Computed values

PBEsol predicts that neutral Zn on the Si site (ZnSi) in zinc metasilicate (#155) (40-atom cell, chemical potentials of the pure elements) has an energy of formation of 6.20 eV. PBE gives a neutral interstitial N atom (N_i) in hexagonal tantalum diboride (biaxially strained by +0.75% in the (0001) plane, supercell of 24 atoms, boron-rich) an energy of formation of 4.27 eV. rev-vdW-DF2 gives a neutral H vacancy in H2NiO2 (P-3m1) (45-atom cell, from the pure elements) an energy of formation of 0.91 eV. MACE-MPA-0+D3(BJ) (machine-learned potential) predicts that a neutral vacancy on the Sn sublattice (VSn) (next to 5 S and 1 Se) in TiSn3S6Se2 (#8) (24-atom cell, chemical potentials of the pure elements) has an energy of formation of 2.89 eV. PBEsol gives neutral Sn on the Ge site (SnGe) (next to 1 Si and 3 Sn) in SnSi2Ge3 (#156) (24-atom cell, chemical potentials of the pure elements) an energy of formation of 0.62 eV. SevenNet-l3i5 (machine-learned potential) gives a neutral vacancy on the Si sublattice (VSi) (site 2 of 2) in GeSi3O8 (#65) (24-atom cell, chemical potentials of the pure elements) an energy of formation of 14.27 eV. PBE+D3(BJ) predicts that a neutral vacancy on the W sublattice (VW) (site 1 of 2) in W3MoS8 (#187) (48-atom cell, chemical potentials of the pure elements) has an energy of formation of 6.43 eV. MACE-MPA-0 (machine-learned potential) gives a neutral vacancy on the Ni sublattice (VNi) in nickeline (nickel monoarsenide) (#194) (Ni-rich case, periodic cell with 32 atoms) an energy of formation of 0.78 eV. PBEsol predicts that a neutral P vacancy (site 4 of 5) in Ga4Al2P5Sb (P1) (24-atom cell, from the pure elements) has an energy of formation of 2.84 eV. PET-OMat-S+D3(BJ) (machine-learned potential) gives a neutral Ca-on-Hg antisite in SrCa3Hg2Sn2 (P-4m2) (32-atom cell, from the pure elements) an energy of formation of 0.77 eV. MACE-MPA-0 (machine-learned potential) gives a neutral vacancy on the Ga sublattice (VGa) (next to 1 Ga, 1 S and 2 Se) in a sheet of Ga2SeS (36-atom cell, chemical potentials of the pure elements) an energy of formation of 2.42 eV. PBE predicts that a neutral vacancy on the As sublattice (VAs) in In2Ga2N3As (#6) (32-atom cell, chemical potentials of the pure elements) has an energy of formation of 1.46 eV. PBE predicts that a neutral Pd vacancy in BaPd2As2 (P4/mmm) (30-atom cell, from the pure elements) has an energy of formation of 0.78 eV. r2SCAN gives a neutral vacancy on the O sublattice (VO) (site 4 of 8) in Ti3GeO8 (#8) (36-atom cell, chemical potentials of the pure elements) an energy of formation of 4.59 eV. PBEsol gives a neutral vacancy on the Ag sublattice (VAg) in Ag2In3 (#164) (In-rich case, periodic cell with 30 atoms) (remark: doubtful) an energy of formation of -0.07 eV. optB88-vdW predicts that the neutral Te self-interstitial (Te_i) in HfPtSe2Te2 (#156) (24-atom cell, chemical potentials of the pure elements) (remark: doubtful: it includes the strain energy of another functional's geometry) has an energy of formation of 3.27 eV. MS2 gives a neutral N vacancy in TiHfCN (R3m) (28-atom cell, from the pure elements) (remark: doubtful: it includes the strain energy of another functional's geometry) an energy of formation of 2.96 eV. PBE predicts that a neutral O vacancy in Li2O (R-3m) (under +1.6% of biaxial strain in the (111) plane, 24-atom cell, O-rich) (remark: doubtful: it includes the strain energy of another functional's geometry) has an energy of formation of 6.62 eV. PBEsol predicts that a neutral vacancy on the N sublattice (VN) (next to 3 Mo and 3 Nb) in Nb2MoN3 (#187) (24-atom cell, chemical potentials of the pure elements) has an energy of formation of 2.71 eV. PET-OMAD-S+D3(BJ) (machine-learned potential) gives a neutral interstitial Li atom (Li_i) in Al4SbPAs2 (#6) (32-atom cell, chemical potentials of the pure elements) an energy of formation of -0.77 eV. r2SCAN predicts that neutral Sn on the Ge site (SnGe) in Si2GeSn (#156) (36-atom cell, chemical potentials of the pure elements) has an energy of formation of 0.12 eV. PBE predicts that neutral Si on the Ni site (SiNi) (site 3 of 3) in PdNi3Si4 (#6) (32-atom cell, chemical potentials of the pure elements) (remark: doubtful: it includes the strain energy of another functional's geometry) has an energy of formation of 2.76 eV. r2SCAN gives a neutral vacancy on the As sublattice (VAs) (6-fold site) in K5SnAs3 (#14) (36-atom cell, chemical potentials of the pure elements) an energy of formation of 1.86 eV. r2SCAN gives a neutral vacancy on the Pt sublattice (VPt) in Cs2PtCl3F3 (#42) (36-atom cell, chemical potentials of the pure elements) (remark: doubtful: the cell's symmetry or starting geometry may have kept it from a lower structure) an energy of formation of 5.64 eV. SevenNet-l3i5 (machine-learned potential) gives a neutral N vacancy (3-fold site) in Al2InN3 (Cmc21) (48-atom cell, from the pure elements) an energy of formation of 4.74 eV. SCAN gives neutral Mo on the W site (MoW) in WMoSTe3 (#156) (24-atom cell, chemical potentials of the pure elements) (remark: doubtful: it includes the strain energy of another functional's geometry) an energy of formation of -0.65 eV. PBEsol predicts that neutral Ta on the Hf site (TaHf) in HfTa2C3 (#164) (48-atom cell, chemical potentials of the pure elements) has an energy of formation of 0.86 eV. MACE-MPA-0+D3(BJ) (machine-learned potential) gives a neutral vacancy on the Hf sublattice (VHf) in CdI2-type hafnium(IV) sulfide (biaxially strained by -3% in the (0001) plane, supercell of 27 atoms, hafnium-rich) (remark: doubtful: the cell, or its vacuum, may be too small for this result) an energy of formation of 7.21 eV. r2SCAN predicts that a neutral vacancy on the Nb sublattice (VNb) in D022 NbPd3 (#139) (Nb-rich case, periodic cell with 36 atoms) (remark: doubtful: it includes the strain energy of another functional's geometry) has an energy of formation of 2.45 eV. PBEsol predicts that neutral Si on the Ge site (SiGe) (site 2 of 4) in GeSi2 (#156) (Si-rich case, periodic cell with 36 atoms) has an energy of formation of 0.02 eV. optB88-vdW predicts that a neutral vacancy on the W sublattice (VW) (site 2 of 4) in WSSe (#6) (24-atom cell, chemical potentials of the pure elements) (remark: doubtful: it includes the strain energy of another functional's geometry) has an energy of formation of 4.99 eV. PBE predicts that a neutral interstitial Li atom (Li_i) in GeSi5 (#156) (Ge-rich case, periodic cell with 24 atoms) has an energy of formation of 0.34 eV.